DFT results

I2SiY2 in R-3m, No. 166
functional: rev-vdW-DF2
crystal density: 4.81 g/cc
energy relative to competing phases: -18 meV/atom
electronic DOS g(EF): 0.10 per eV per atom

CeKNi2Sb2 in P-3m1, No. 164
functional: DFT-PBE
crystal density: 5.80 g/cc
energy relative to competing phases: 84 meV/atom
crystal binding energy relative to isolated atoms: 3.88 eV/atom
electronic DOS g(EF): 0.71 per eV per atom

C15 V2Zr in Fd-3m, No. 227
functional: DFT-r2SCAN
crystal density: 6.28 g/cc
energy relative to competing phases: 63 meV/atom
crystal binding energy relative to isolated atoms: 4.95 eV/atom
electronic DOS g(EF): 1.42 per eV per atom
experimental value: density = 6.4 g/cm³

β1-NiZn
functional: DFT-r2SCAN
crystal density: 8.91 g/cc
energy relative to competing phases: -51 meV/atom
crystal binding energy relative to isolated atoms: 3.32 eV/atom
electronic DOS g(EF): 0.27 per eV per atom

BGaO4Sn in Pnma, No. 62
functional: r2SCAN+rVV10
crystal density: 5.10 g/cc
energy relative to competing phases: 44 meV/atom
crystal binding energy relative to isolated atoms: 5.56 eV/atom

Bi2ClInSe4 in R3m, No. 160
functional: r2SCAN+rVV10
crystal density: 6.52 g/cc
energy relative to competing phases: 15 meV/atom
crystal binding energy relative to isolated atoms: 3.13 eV/atom

GeHfTe4 in Pmn21, No. 31
functional: r2SCAN+rVV10
crystal density: 6.71 g/cc
energy relative to competing phases: 21 meV/atom
crystal binding energy relative to isolated atoms: 3.97 eV/atom
experimental value: GeHfTe4 (orthorhombic, Cmc21): density = 7.35 g/cm³ (113 K, X-ray density)

Au3Bi2Li in R-3m, No. 166
functional: DFT-r2SCAN
crystal density: 13.34 g/cc
energy relative to competing phases: 102 meV/atom
crystal binding energy relative to isolated atoms: 2.88 eV/atom
electronic DOS g(EF): 0.27 per eV per atom